Calculated properties

* MgZnAl6 (Amm2): r²SCAN cell volume per atom 16.5 Å3/atom
* Pd3Au4Bi (Immm): r²SCAN cell volume per atom 17.7 Å3/atom
* Rh3AgZn4 (P4/mmm): r²SCAN cell volume per atom 13.8 Å3/atom
* V₂NiS₆ (C2/m): r²SCAN+rVV10 cell volume per atom 17.1 Å3/atom
* Li2PaPd5 (I4/mmm): r²SCAN cell volume per atom 15.4 Å3/atom
* LiGaGe-type lithium zinc antimonide: r²SCAN cell volume per atom 20.2 Å3/atom
* AgLaSe₂ (P2₁2₁2₁): r²SCAN+rVV10 cell volume per atom 27.2 Å3/atom
* C₁₄H₁₁EuN₂O₁₁ (P1̄): r²SCAN+rVV10 cell volume per atom 9.7 Å3/atom
* Mn₂LaC₃ (Cmcm): r²SCAN cell volume per atom 13.1 Å3/atom
* C₉H₁₁CdClN₆O (P1̄): r²SCAN+rVV10 cell volume per atom 10.8 Å3/atom
* CeLaRb₂S₄ (P2/m): r²SCAN+rVV10 cell volume per atom 30.0 Å3/atom
* BiNi₂Te (Pbcm): r²SCAN cell volume per atom 18.7 Å3/atom